Calculated properties

Within ωB97M-V//ωB97X-D3(BJ), gaseous Cu(hfac)2⁺ (triplet, cation of: bis(hexafluoroacetylacetonato)copper) (remark: the singlet is spin-contaminated, so the true gap is probably about twice this; a ground state's spin is unsure) is found to have an electronic energy difference (singlet minus triplet) of 0.02 eV.

gaseous Ni(OH)(dmamp) (name: (1-dimethylamino-2-methyl-2-propoxo)(hydroxo)nickel) was studied in B2GP-PLYP-D3(BJ)//ωB97X-D3(BJ) (remark: the singlet is spin-contaminated, so the true gap is probably about twice this), where its electronic energy difference (singlet minus triplet) equals 0.57 eV.